{"compound": "SrZnOS", "space_group": "Cmc21", "method": "DFT (r2SCAN)", "mean on-site force constant Φ_ii of Sr [N/m]": 107, "mean on-site force constant Φ_ii of Zn [N/m]": 139, "mean on-site force constant Φ_ii of O [N/m]": 166, "mean on-site force constant Φ_ii of S [N/m]": 102}
{"compound": "Al2Te5", "space_group": "I4/m", "method": "r²SCAN+rVV10", "mean on-site force constant Φ_ii of Al [N/m]": 128, "mean on-site force constant Φ_ii of Te [N/m]": 95}
{"compound": "Rb2Si4O9", "space_group": "P63/m", "method": "DFT (r2SCAN)", "mean on-site force constant Φ_ii of Rb [N/m]": 51, "mean on-site force constant Φ_ii of Si [N/m]": 682, "mean on-site force constant Φ_ii of O [N/m]": 360}
{"compound": "Ta2GaC MAX phase", "method": "DFT (r2SCAN)", "mean on-site force constant Φ_ii of Ta [N/m]": 290, "mean on-site force constant Φ_ii of Ga [N/m]": 110, "mean on-site force constant Φ_ii of C [N/m]": 291}
{"compound": "La2Rh2In", "space_group": "P4/mbm", "method": "DFT (r2SCAN)", "mean on-site force constant Φ_ii of La [N/m]": 73, "mean on-site force constant Φ_ii of Rh [N/m]": 31, "mean on-site force constant Φ_ii of In [N/m]": 63}
{"compound": "MnAlSi", "space_group": "Pnma", "method": "DFT (r2SCAN)", "mean on-site force constant Φ_ii of Mn [N/m]": 278, "mean on-site force constant Φ_ii of Al [N/m]": 212, "mean on-site force constant Φ_ii of Si [N/m]": 189}
{"compound": "ordered Hg0.2Cd0.8Te", "space_group": "R3m", "method": "r²SCAN+rVV10", "mean on-site force constant Φ_ii of Hg [N/m]": 63, "mean on-site force constant Φ_ii of Cd [N/m]": 77, "mean on-site force constant Φ_ii of Te [N/m]": 103}
{"compound": "B2 cesium bromide", "method": "r²SCAN+rVV10", "mean on-site force constant Φ_ii of Cs [N/m]": 27, "mean on-site force constant Φ_ii of Br [N/m]": 28}
{"compound": "Ti2Si", "space_group": "I4/mcm", "method": "DFT (r2SCAN)", "mean on-site force constant Φ_ii of Ti [N/m]": 166, "mean on-site force constant Φ_ii of Si [N/m]": 202}
{"compound": "horváthite-(Y) (NaY(CO3)F2)", "method": "DFT (r2SCAN)", "mean on-site force constant Φ_ii of Na [N/m]": 53, "mean on-site force constant Φ_ii of Y [N/m]": 259, "mean on-site force constant Φ_ii of C [N/m]": 921, "mean on-site force constant Φ_ii of O [N/m]": 404, "mean on-site force constant Φ_ii of F [N/m]": 99}
{"compound": "CdSb-type zinc monoantimonide", "method": "DFT (r2SCAN)", "mean on-site force constant Φ_ii of Zn [N/m]": 67, "mean on-site force constant Φ_ii of Sb [N/m]": 122}
{"compound": "zinc silicate-III", "space_group": "Pnma", "method": "DFT (r2SCAN)", "mean on-site force constant Φ_ii of Zn [N/m]": 184, "mean on-site force constant Φ_ii of Si [N/m]": 736, "mean on-site force constant Φ_ii of O [N/m]": 306}
{"compound": "SrLa2O4", "space_group": "Fd-3m", "method": "DFT (r2SCAN)", "mean on-site force constant Φ_ii of Sr [N/m]": 102, "mean on-site force constant Φ_ii of La [N/m]": 202, "mean on-site force constant Φ_ii of O [N/m]": 104}
{"compound": "KNa2BO3", "space_group": "Pmmn", "method": "DFT (r2SCAN)", "mean on-site force constant Φ_ii of K [N/m]": 40, "mean on-site force constant Φ_ii of Na [N/m]": 75, "mean on-site force constant Φ_ii of B [N/m]": 600, "mean on-site force constant Φ_ii of O [N/m]": 276}
{"compound": "α-IrSn4", "method": "DFT (r2SCAN)", "mean on-site force constant Φ_ii of Ir [N/m]": 168, "mean on-site force constant Φ_ii of Sn [N/m]": 108}
{"compound": "ordered Sr0.25Ca0.75S", "space_group": "Cmmm", "method": "DFT (r2SCAN)", "mean on-site force constant Φ_ii of Sr [N/m]": 104, "mean on-site force constant Φ_ii of Ca [N/m]": 82, "mean on-site force constant Φ_ii of S [N/m]": 89}
{"compound": "GaCr3VTe8", "space_group": "R3m", "method": "r²SCAN+rVV10", "mean on-site force constant Φ_ii of Ga [N/m]": 119, "mean on-site force constant Φ_ii of Cr [N/m]": 125, "mean on-site force constant Φ_ii of V [N/m]": 96, "mean on-site force constant Φ_ii of Te [N/m]": 105}
{"compound": "BeIn2Se4", "space_group": "I-42m", "method": "r²SCAN+rVV10", "mean on-site force constant Φ_ii of Be [N/m]": 109, "mean on-site force constant Φ_ii of In [N/m]": 145, "mean on-site force constant Φ_ii of Se [N/m]": 127}
{"compound": "V23C6", "space_group": "Fm-3m", "method": "DFT (r2SCAN)", "mean on-site force constant Φ_ii of V [N/m]": 214, "mean on-site force constant Φ_ii of C [N/m]": 205}
{"compound": "BiRhS", "space_group": "P213", "method": "DFT (r2SCAN)", "mean on-site force constant Φ_ii of Bi [N/m]": 183, "mean on-site force constant Φ_ii of Rh [N/m]": 196, "mean on-site force constant Φ_ii of S [N/m]": 145}
{"compound": "K3Ni2F7", "space_group": "I4/mmm", "method": "r²SCAN+U", "mean on-site force constant Φ_ii of K [N/m]": 46, "mean on-site force constant Φ_ii of Ni [N/m]": 241, "mean on-site force constant Φ_ii of F [N/m]": 93}
{"compound": "A15 V3Pt", "method": "DFT (r2SCAN)", "mean on-site force constant Φ_ii of V [N/m]": 153, "mean on-site force constant Φ_ii of Pt [N/m]": 204}
{"compound": "Ruddlesden-Popper SrLa2Al2O7", "space_group": "I4/mmm", "method": "DFT (r2SCAN)", "mean on-site force constant Φ_ii of Sr [N/m]": 128, "mean on-site force constant Φ_ii of La [N/m]": 224, "mean on-site force constant Φ_ii of Al [N/m]": 313, "mean on-site force constant Φ_ii of O [N/m]": 188}
{"compound": "Ta3P6TeO24", "space_group": "R3", "method": "DFT (r2SCAN)", "mean on-site force constant Φ_ii of Ta [N/m]": 538, "mean on-site force constant Φ_ii of P [N/m]": 950, "mean on-site force constant Φ_ii of Te [N/m]": 280, "mean on-site force constant Φ_ii of O [N/m]": 333}
{"compound": "Ta8W", "space_group": "I4/mmm", "method": "DFT (r2SCAN)", "mean on-site force constant Φ_ii of Ta [N/m]": 173, "mean on-site force constant Φ_ii of W [N/m]": 206}
{"compound": "SnGeO3", "space_group": "C2/c", "method": "DFT (r2SCAN)", "mean on-site force constant Φ_ii of Sn [N/m]": 159, "mean on-site force constant Φ_ii of Ge [N/m]": 534, "mean on-site force constant Φ_ii of O [N/m]": 236}
{"compound": "B1 lithium hydride", "method": "DFT (r2SCAN)", "mean on-site force constant Φ_ii of Li [N/m]": 53, "mean on-site force constant Φ_ii of H [N/m]": 49}
{"compound": "Ti2FePtSb2", "space_group": "I-42d", "method": "DFT (r2SCAN)", "mean on-site force constant Φ_ii of Ti [N/m]": 162, "mean on-site force constant Φ_ii of Fe [N/m]": 201, "mean on-site force constant Φ_ii of Pt [N/m]": 208, "mean on-site force constant Φ_ii of Sb [N/m]": 208}
{"compound": "Ba2Fe2OSe2F2", "space_group": "I4/mmm", "method": "DFT (r2SCAN)", "mean on-site force constant Φ_ii of Ba [N/m]": 104, "mean on-site force constant Φ_ii of Fe [N/m]": 78, "mean on-site force constant Φ_ii of O [N/m]": 95, "mean on-site force constant Φ_ii of Se [N/m]": 90, "mean on-site force constant Φ_ii of F [N/m]": 65}
{"compound": "TlSmS2", "space_group": "R-3m", "method": "r²SCAN+rVV10", "mean on-site force constant Φ_ii of Tl [N/m]": 26, "mean on-site force constant Φ_ii of Sm [N/m]": 130, "mean on-site force constant Φ_ii of S [N/m]": 86}
{"compound": "HfZr3O8", "space_group": "I-42m", "method": "DFT (r2SCAN)", "mean on-site force constant Φ_ii of Hf [N/m]": 329, "mean on-site force constant Φ_ii of Zr [N/m]": 323, "mean on-site force constant Φ_ii of O [N/m]": 220}
{"compound": "ZnCoSi2O6", "space_group": "C2/c", "method": "r²SCAN+U", "mean on-site force constant Φ_ii of Zn [N/m]": 196, "mean on-site force constant Φ_ii of Co [N/m]": 174, "mean on-site force constant Φ_ii of Si [N/m]": 729, "mean on-site force constant Φ_ii of O [N/m]": 331}